First-principles data

According to r²SCAN+rVV10, BeMg$_{2}$Se$_{2}$Te (P3m1) has a bulk modulus B$_{0}$ of 53 GPa.
According to r²SCAN, Hf$_{3}$O$_{8}$Sn (P2) has a calculated density of 8.90 g/cm³, a formation energy with respect to competing phases of 34 meV/atom and an atomization energy per atom of 7.04 eV/atom.
According to r²SCAN, the S$_{2}$SnTa (0001) surface (R$\bar{3}$m) has a surface energy of 0.30 J/m^2.
According to HSE, Mg2BN2Br (P-6m2) has a calculated smallest direct gap of 4.16 eV and a calculated band gap including spin-orbit coupling of 3.91 eV.
According to r²SCAN+U, the (1 0 0) face of NiO$_{2}$ (nickel dioxide) (Fd$\bar{3}$m) (spin-restricted) has a surface energy of 1.59 J/m^2.
At the r²SCAN level, Co$_{4}$HfTa (F$\bar{4}$3m) shows a volume of 13.2 Å³ per atom.
At the a photodiode's simulation (drift-diffusion, with HSE06's gap and AMSET on r²SCAN's bands) level, ZrMo$_{2}$O$_{8}$ (zirconium molybdate) (C2/c) shows a PD bandwidth of 2.38 GHz, a product of 3 dB bandwidth and QE of 2.38 GHz, a saturation current density J$_{sat}$ of 341.1 A/cm² and a QE at 193 nm of 100 %.
At the r²SCAN, static, by perturbation theory level, PON (phosphorus oxynitride) (Pca2$_{1}$) shows a maximum static SHG coefficient for parallel polarizations of 1.99 pm/V and a powder-averaged static SHG coefficient of 0.95 pm/V.
According to r²SCAN+U, Ni$_{11}$O$_{13}$Zn$_{2}$ (Immm) has a calculated density of 6.81 g/cm³ and a formation energy with respect to competing phases of 18 meV/atom.
According to r²SCAN, MgRhGe (P4/nmm) has a net spin moment of 0.00 μB/atom.
At the r²SCAN+rVV10 level, BiSiTe3 (R-3) shows a bulk modulus B$_{0}$ of 23 GPa.
According to r²SCAN, Be$_{15}$O$_{16}$Zn (P$\bar{4}$m2) has a rigidity modulus of 147 GPa and a Young's modulus (Y) of 361 GPa.
At the r²SCAN, for the best-conducting or the mean polarisation level, Al$_{2}$I$_{4}$La$_{3}$ (P2$_{1}$/m) (remark: above a zero of ε1 at 0.62 eV that is too damped to count) shows an energy of the lowest-lying plasmon mode for the most conducting or the mean polarization of 10.58 eV.
According to GGA-PBEsol, AlB$_{4}$N$_{3}$Sc$_{4}$ (R$\bar{3}$m) has a volume of 10.5 Å³ per atom.
According to Boltzmann equation in r²SCAN+U, MgNi$_{2}$O$_{3}$ (Immm) has a relative contribution of phonon coherences to the lattice thermal conductivity at room temperature (BTE, r2SCAN+U) of 0.94 % and a mean relative phonon linewidth at room temperature (r2SCAN+U) of 1.1 %.
According to r²SCAN, Ga$_{5}$PSb$_{4}$ (I$\bar{4}$) has an E$_{form}$ of -0.27 eV/atom.